With PW91, we obtain for Ta3Cu(111) (Pm-3m, #221) (t_film = 4.6 Å) a computed band gap of 0.00 eV.
Calculations on Zr5CN4(100) (C2/m, #12) (t_film = 18.7 Å) with DFT (PBEsol) yield a DOS within ~0.2 eV of EF of 0.319 states/eV per atom.
Calculations on In substituting for Ti in TiO2 (I41/amd) (under +2.4% of biaxial strain in the (001) plane, 1 in 8) with SevenNet-0+D3(BJ) (machine-learned potential) yield a ΔE_sub of 5.21 eV.
With DFT (PBE), we obtain for the (010) surface of Fe3Pd (Cmmm) (4.2 Å film) a computed band gap of 0.00 eV.
Calculations on a Cl atom occupying a F lattice site (Cl_F) in alpha-KHF2 (substituted fraction x = 1/16) with HSE03 yield a computed largest Eg near the Fermi energy of 7.217 eV and a computed energy separation between the highest filled and lowest empty states of 7.217 eV.
Calculations on a neutral O vacancy (3-fold site) in kyawthuite (BiSbO4) (C2/c) (36-atom cell) with DFT (r2SCAN) yield an average outward displacement of the defect's nearest neighbors of 0.108 Å and a largest displacement magnitude among host-lattice atoms of 0.440 Å.
With revPBE, we obtain for the (110) surface of MnCoPdNi (Pmm2) (6.4 Å film) a DOS within ~0.2 eV of EF of 0.886 states/eV per atom, a spin polarization ratio near the Fermi energy of -67.18 % and a largest atomic spin magnetic moment of 3.984 Bohr magnetons.
Calculations on anti-PbCl2-type Cs2Se(001) (t_film = 10.7 Å) with DFT (r2SCAN) yield a computed minimum vertical band gap of 2.075 eV.
Calculations on rock-salt BaO(001) (Fm-3m, #225) (t_film = 14.0 Å) with HSE06@PBE yield an ionisation energy of 4.26 eV. Experiment gives BaO (Fm-3m) an ionisation energy of 5 eV (photoemission threshold).
With PET-MAD-S 1.6 (machine-learned potential), we obtain for orthorhombic LaRhO3(001) (t_film = 8.1 Å) an E_surf of 1.52 J/m^2.
With DFT (PBE), we obtain for ZrN (P63/mmc, #194) a DOS within ~0.2 eV of EF of 0.362 states/eV per atom and a Fermi-surface average of vF of 4.659 10⁵ m/s.
With HSE06@PBE, we obtain for a sheet of Bi3SbTe6 (Cm) (2 layers) a computed minimum vertical band gap of 0.803 eV.